DFT results

r2SCAN+rVV10 gives the band of the antisymmetric C-H stretch of CH3 bonded to N (the lower in wavenumber of 2 such; 5 modes per cell) at the reacting site after the step O-H* + HfCp(NMe2)3 → O-Hf(C5H5)(NMe2)2* + HNMe2 on low-cristobalite SiO$_2$(101) (single-silanol coverage: 4.9 nm⁻²) (slab model with a cell area of 1.6 nm²) (remark: the product may have lower forms) a mean bond distance of the stretching bonds of 1.100 Å and an axial component of the bond's Cartesian interatomic force constant of 27.9 eV/Å².
rev-vdW-DF2 predicts that the band of the antisymmetric Ge-H stretch of GeH3 bonded to Ge (2 modes per cell) at the reacting site after the step GeH4(g) → GeH3* + H* (at the two atoms of one dimer (bare Si and bare Ge)) on otherwise H-covered Si(001)-2×1 (2.4 nm² cell) (remark: the product may have lower forms) has a mean bond distance of the stretching bonds of 1.542 Å.